a-In–Ga–Zn–O with cation ratio In:Ga:Zn = 1:1:2, O atom (bonded to 2 In, 1 Ga and 1 Zn; 3.20 Å from the defect) at an O vacancy (charge +2; the missing O was bonded to 2 In and 2 Zn; nearest metals Zn at 2.1 Å, In at 2.1 Å, In at 2.5 Å, Zn at 2.7 Å and Zn at 3.3 Å); LAK on r2SCAN geometries (remark: such values missed their lab check; a learned potential made the glass); C_Q (e²qQ/h) of ¹⁷O 3.80 MHz
Ru(0001), with a quarter layer of O in hcp hollows (2×2), W atom (in C5O5W; bonded to 5 C, and to 3 Ru of the surface) of reacted W(CO)6 (split into C5O5W (on Ru) and CO (on Ru)), coverage 0.99 per nm²; RPBE ΔSCF on r2SCAN+rVV10 geometries (remark: its lab check passed, but had no case like this; its calibration, in a metal, may not carry over; other products may be lower; less sure for a transition metal in a compound); W 4f7/2 core-level binding energy relative to E_F (calibrated against one experimental peak) 31.08 eV
monoclinic ZrO2, Au dopant on a Zr site, charge-state-specific ground-state geometry; r²SCAN (remark: the supercell may bias an open shell's anisotropy; not checked against measurements); lowest principal value of the force dipole tensor at defect charge q = +2, Fermi level at the top of the valence band (positive when it dilates the crystal) -8.2 eV; intermediate principal value of the force dipole tensor (elastic dipole, positive for dilation of the crystal) in the +2 charge state, E_F at the valence band top 2.9 eV; highest elastic dipole principal value for the defect with charge +2, Fermi level at the top of the valence band (expansion positive) 4.7 eV
BuOH adsorbed on hydroxylated α-Al2O3(0001), with 15.3 bridging OH per nm², 0.73 intact molecules per nm²; HSE06-D3//r2SCAN+rVV10 (remark: not checked against measurements); E_slab+ads − E_slab − E_ads,free -0.97 eV
RhSi (P213), randomly placed Si vacancies, 6.2 per 100 lattice sites, or 12% of the Si sites; r2SCAN on PBEsol geometries; approximate relative contribution of silicon to the PDOS at E_F 10 %; approximate relative contribution of rhodium to the PDOS at E_F 90 %
gas-phase reaction BCl(NMe2)2 → BCl(NMe2) + NMe2; PBE0-D3(BJ) (remark: not checked against measurements); bond dissociation enthalpy at 298 K 445.9 kJ/mol; ΔS_rxn at 298 K and 1 bar 201 J/(mol K)
Re2C (P63/mmc), r2SCAN structure; r2SCAN + Boltzmann transport with a constant mean free path (remark: this method missed its lab check; the bands' parts of the mean Hall coefficient nearly cancel, so unequal scattering could change even its sign; so anisotropic that a polycrystal's value can lie far from the mean); normal Hall coefficient at 295 K (low field along a, negative for n-type conduction) 0.668 ×10⁻¹⁰ m³/C; 295 K low-field ordinary Hall coefficient (B along c, electrons negative, holes positive) -2.16 ×10⁻¹⁰ m³/C; direction-averaged initial slope dρ_H/dB of the ordinary Hall resistivity at 295 K (negative if electron-like) -0.275 ×10⁻¹⁰ m³/C
gaseous SnCl3⁻, singlet, anion of: tin trichloride; ωB97X-D3(BJ); harmonic frequency 1 of 6 (lowest to highest) 98 1/cm; harmonic frequency 2 of 6 (lowest to highest) 100 1/cm; harmonic frequency 3 of 6 (lowest to highest) 125 1/cm; harmonic frequency 4 of 6 (lowest to highest) 282 1/cm; harmonic frequency 5 of 6 (lowest to highest) 283 1/cm; harmonic frequency 6 of 6 (lowest to highest) 313 1/cm
amorphous In-Zn oxide (In:Zn = 1:5), O atom (bonded to 4 Zn; 3.07 Å from the defect) at an O vacancy holding two H (charge 0; as two H on metals; the missing O was bonded to 1 In and 3 Zn; nearest metals Zn at 2.0 Å, Zn at 2.1 Å, In at 2.4 Å, Zn at 2.6 Å and Zn at 2.6 Å); HSE06 on r2SCAN geometries (remark: such values missed their lab check; a learned potential made the glass); C_Q (e²qQ/h) of ¹⁷O 3.59 MHz
a free-standing (100) film of 6 cation layers cut from antipolar orthorhombic (Pbca) Hf0.5Zr0.5O2, indexed on a 10.0 × 5.2 × 5.1 Å cell, Hf and Zr in alternate planes, at -1.5% biaxial strain, bare; r2SCAN+rVV10 (remark: the same calculation in HSE06 missed its lab check; the k-mesh can miss a band edge); ionisation potential from the bulk valence band maximum at the higher-vacuum-level face 8.03 eV; IP (bulk VBM, lower-vacuum-level side) 7.71 eV
otherwise H-passivated 4H-SiC(0001) surface with bilayer-high steps, reaction C2H4(g) → C2H4* (addition to dangling bonds; one C atom bonds to each site) at an atom of a step's edge and the lower terrace's nearest (bare C and bare Si), periodic surface cell, 2.62 nm²; RPBE//r2SCAN+rVV10 (remark: r2SCAN+rVV10 missed its lab check on barriers); E_a (relative to the adsorbed state) 0.38 eV; E_TS − E(separated reactants) 0.47 eV; energy barrier of the reverse step 3.32 eV; energetic span δE, max(E_j − E_i) with state j after state i 0.47 eV
isolated Mo atom on 2×1-reconstructed Si(100) with each dimer atom capped by one Cl, adsorbate–surface reactions permitted; GGA-PBEsol (remark: the same calculation in r2SCAN+rVV10 missed its lab check; an atom lies within the surface; it reacts with the surface, and a lower structure may well be missing); atomic binding energy to the surface, referenced to the atom in vacuum (positive if bound) 4.55 eV
single gas-phase pair of neutral Mg and Mn atoms, lowest state identified, atoms colliding head-on, vs. initial relative kinetic energy; scalar-relativistic MP2 (remark: not checked against measurements); r_min(E = 300 eV) 0.637 Å; r_min(E = 1000 eV) 0.4243 Å; r_min(E = 3000 eV) 0.277 Å
non-crystalline SiCN hydrogenated to 39 at.% H (cell formula Si36N22C28H54), reaction Si-C + NH3 → Si-NH2 + H-C of one molecule with one Si-C bond, for one 1.85 Å bond taken as typical, with C (coordinated to 1 H and 3 Si, at 106°, 110° and 116° to the bond) displaced from the attacked Si (coordinated to 1 H, 1 N and 2 C); transition-state theory on r2SCAN+rVV10 (remark: not checked against measurements; the glass is a bond-switching model; other bonds change too; no tunnelling or back reaction); log10 of the pre-exponential factor in s⁻¹ at 25 °C, including the zero-point contribution 13.6; log10 of the rate constant in s⁻¹ from the pre-reaction complex at 400 °C -11.9; log₁₀ k_eff (effective rate per bond in s⁻¹, equilibrium with 1 bar gas, 400 °C) -16.3; log10 of the pre-exponential factor in s⁻¹ at 400 °C, including the zero-point contribution 12.3; log10 of the rate constant in s⁻¹ from the pre-reaction complex at 900 °C -2.0; log₁₀ k_eff (effective rate per bond in s⁻¹, equilibrium with 1 bar gas, 900 °C) -7.0
quartz (SiO2) (P3221), As dopant on a Si site next to a F interstitial, charge 0, atom: As with 4 O at 1.71 to 1.76 Å and 1 F at 1.77 Å, part of the defect; r2SCAN ΔSCF (remark: such values missed their lab check); As 3d binding energy minus that of arsenic substituting for silicon in charge state +1 -1.67 eV; initial-state term of ΔE_B(As 3d) (reference: As on the Si site, defect charge +1) -1.63 eV; final-state screening term in ΔE_B(As 3d) relative to As_Si(q = +1) -0.04 eV
amorphous SiO2 with one OH group to six Si (modelled as Si36O75H6), reaction Si-O + HF → Si-F + H-O of one molecule with one Si-O bond, at one 1.64 Å bond picked for a low transition state, with the attacked Si bonded to 4 O, and the leaving O to 2 Si at an angle of 120° to the bond; rev-vdW-DF2 on r2SCAN+rVV10 geometries (remark: barely checked against measurements; the glass is a bond-switching model; probably about 0.2 eV too low, to judge by coupled cluster on molecules); E_act with respect to the molecule's most favorable state next to the bond 1.05 eV
Ir(111), with a quarter layer of O in fcc hollows (2×2), Cl atom (in Cl2P; bonded to P) of reacted PCl3 (split into Cl2P (on Ir and O) and Cl (on Ir)), coverage 0.98 per nm²; r2SCAN ΔSCF on r2SCAN+rVV10 geometries (remark: not checked against measurements; other products may be lower); Cl 2p3/2 binding energy plus the adsorbate-free surface's work function minus the 2p3/2 binding energy of Cl bonded to P in gaseous PCl3 -1.66 eV; Cl 2p3/2 initial-state shift vs. P-bound Cl in PCl3(g), adsorbate-free surface work function added 0.60 eV; Cl 2p3/2 BE shift due to final-state effects, referenced to Cl bound to P in PCl3 vapor (WF of the adsorbate-free surface added to the BE) -2.26 eV
zinc blende GeSi, Pt interstitial; r²SCAN; QTAIM charge of the Pt atom with the defect in the 0 charge state -1.12 e
one-layer-thick 2D MoS2, one impact of a neutral 15 eV Ar atom, normal incidence, aimed 0.1 Å from the center of the widest gap in the top layer, impact parameters 1.73 and 1.87 Å to two top-layer S atoms, slab temperature 0 K, depth measured from the topmost host atom (negative above it); r2SCAN molecular dynamics (remark: one trajectory, not a mean); r(projectile–nearest atom) at t = 78.1 fs 2.46 Å; r(projectile–nearest atom) at t = 93.9 fs 2.80 Å; r(projectile–nearest atom) at t = 106.7 fs 3.32 Å; r(projectile–nearest atom) at t = 119.1 fs 3.90 Å
pre-reaction complex of the gas-phase ligand exchange PtF6 + Al(CH3)3 → Pt(CH3)F5 + Al(CH3)2F, 2S+1 = 3; ωB97X-D3(BJ); r(Al–F) for the bond made in the reaction 1.74 Å; bond order (Mayer) of the Al–F bond formed on going from reactants to products 0.82
a free-standing (111) film of 8 cation layers cut from cubic P-43m HfO2, bare, held to its symmetry; r2SCAN+rVV10 (remark: not checked against measurements; keeps its phase only while its symmetry is held); avg. O bond length (O CN = 3, lower-E_vac side) 2.21 Å; Bader charge averaged over O sites bound to 3 cations on the face of lower vacuum level -1.35 e; avg. O bond length (O CN = 4, lower-E_vac side) 2.18 Å; Bader charge averaged over O sites bound to 4 cations on the face of lower vacuum level -1.34 e
gas-phase DEA reaction VBr3 + e⁻ → VBr2⁻ + Br; ωB97M-V//ωB97X-D3(BJ) (remark: not checked against measurements); thermochemical onset at 0 K 0.86 eV
the aqueous cleavage of the Si-O bond of Si(OH)3-OB(OH)3⁻ (a cluster model of borosilicate glass) by water (helped by H3PO4), 3 further explicit waters, etchant at 1 mol/L, associative path; LC-ωPBE-D3(BJ)/SMD//B3LYP-D4 (remark: this method missed its lab check); free energy of activation ΔG_act (25 °C, max. rise from reactants or any prior minimum) 72.1 kJ/mol; log10 of the reaction rate per bond in 1/s from the Eyring equation at 25 °C with 1 M etchant 0.2
amorphous Ga-Zn oxide (Ga:Zn = 5:1), O atom (bonded to 1 Ga and 2 Zn; 3.59 Å from the defect) at interstitial H (charge +1; as a hydroxyl; nearest metals Zn at 2.4 Å, Ga at 2.6 Å, Ga at 2.6 Å, Zn at 2.8 Å and Zn at 2.8 Å); LAK on r2SCAN geometries (remark: such values missed their lab check; a learned potential made the glass); C_Q (e²qQ/h) of ¹⁷O 5.97 MHz
the sublimation 1/2 Al2(C5H9O2)2(C4H9)4(s) → AlC13H27O2(g) (C5H9O2 has SMILES [O-]CC1CCCO1, C4H9 has SMILES [CH2-]C(C)C), molecular crystal, space group P-1, 1 formula unit per primitive cell; PBE0-D4//rev-vdW-DF2 (remark: the same calculation in rev-vdW-DF2 missed its lab check on differences between like compounds); sublimation energy excluding zero-point and thermal contributions 157.3 kJ/mol; estimated sublimation enthalpy ΔH_sub at 298 K (static ΔE_sub − 2RT) 152.3 kJ/mol
In and Y co-doped wurtzite AlN (4.17% and 4.17% of cation sites, respectively), fully relaxed, single Al44In2Y2N48 SQS; GGA-PBEsol; longitudinal wave velocity along the c axis at constant electric displacement 9.88 km s⁻¹
β-Ga2O3:Ti (C2/m, [Ti] = 9.5×10²⁰ cm⁻³, on 2.5% of Ga sites), ordered array of neutral impurities, 6 nearest-neighbor O, pure host's r2SCAN lattice, spin-orbit coupling neglected; LAK on r2SCAN geometries (remark: not checked against measurements; dopant states pin the Fermi level, so the carrier count is an estimate); doping-induced shift of the lowest sublevel of the split conduction band edge (majority spin) 0.059 eV; spectral weight of the lowest majority-spin level of the split conduction band minimum 85 %; 2nd-lowest majority-spin CBM sublevel shift (doped minus undoped) 0.167 eV; spectral weight of the second-lowest level into which the conduction band edge splits (majority spin) 13 %
rearranged, initially bare β-Si3N4(0001) with 2.7 N/nm² each replaced by 3 Cl, reaction N(surface) + 3 HCl(g) → 3 Cl(surface) + NH3(g), 1.50 nm^2 surface supercell; HSE06//r2SCAN+rVV10 (remark: not checked against measurements; a rebuilt layer, which a real surface needn't reach; its edge-sharing tetrahedra may be unusually reactive); average ΔE of reaction over the coverage range from zero to the present coverage -4.95 eV; avg. reaction energy, initial coverage 2.0 nm⁻², final coverage as stated 1.79 eV
InGaZnO4 in the amorphous phase, O atom (bonded to 2 Ga and 2 Zn; 3.88 Å from the defect) at an O vacancy holding two H (charge 0; as two H on metals; the missing O was bonded to 3 In and 1 Ga; nearest metals Ga at 1.7 Å, In at 2.1 Å, In at 2.3 Å, In at 2.6 Å and Zn at 3.4 Å); HSE06 on r2SCAN geometries (remark: such values missed their lab check; a learned potential made the glass; the sign means little, as η is near 1); C_Q (e²qQ/h) of ¹⁷O -3.07 MHz
an isolated pair of neutral Se and Ru atoms, lowest electronic state found, spin-unrestricted; scalar-relativistic LDA (remark: unlike r2SCAN's); number of unpaired electrons (n_α − n_β) at r = 0.3 Å 0.00; number of unpaired electrons (n_α − n_β) at r = 1.2 Å 0.00; number of unpaired electrons (n_α − n_β) at r = 1.8 Å 0.00
Dy-doped m-Hf0.5Zr0.5O2 (P21/c), 12.5 cat% Dy, with 3.12% compensating O vacancies, fully relaxed, single Hf14Zr14Dy4O62 SQS; HSE06; mean static dielectric constant at fixed strain 18.0; lowest principal clamped static permittivity ε^S 15.7; intermediate principal static dielectric constant at constant strain 18.3; highest principal component of the static clamped-strain permittivity 19.9
outward diffusion of C at the Ta(110) surface, 1.6 C atoms/nm², from its most stable site up to 2.15 Å deep to that on the surface; r2SCAN+rVV10 + harmonic transition-state theory on rescaled rev-vdW-DF2 geometries and vibrations; common logarithm of the first-order rate constant (s⁻¹) at 200 °C -0.4; common logarithm of the first-order rate constant (s⁻¹) at 300 °C 2.0; common logarithm of the first-order rate constant (s⁻¹) at 400 °C 3.7